Within r2SCAN+rVV10, the reaction O-H* + SiMe3Cl → O-SiMe3* + HCl (SiMe3Cl = chlorotrimethylsilane) on a-SiO$_{2}$ with a surface OH coverage of 4.1 per nm² (1.45 nm² of surface per supercell) (remark: this method missed its lab check on barriers; one patch of a glass that a learned potential made; the slab has a lower form) is found to have a ΔE‡ (from the adsorbed state) of 1.37 eV and a transition-state energy referenced to the reactants at infinite separation of 0.54 eV.